Simulation summary

Formula & System & Theory & Remark & Contribution of rhenium 6s atomic orbitals to the molecular orbital that loses an electron on vertical ionization [%] & Contribution of rhenium 5d atomic orbitals to the molecular orbital that loses an electron on vertical ionization [%] & rms radius of the orbital vacated by ionization without geometry relaxation [angstrom] \\
\hline
gaseous ReO & name: rhenium monoxide & ωB97M-V//ωB97X-D3(BJ) & a ground state's spin is unsure; lacks the spin-orbit correction & 75 & 22 & 1.7 \\
gaseous ReF & name: rhenium monofluoride & ωB97M-V//ωB97X-D3(BJ) & a ground state's spin is unsure & 83 & 15 & 1.7 \\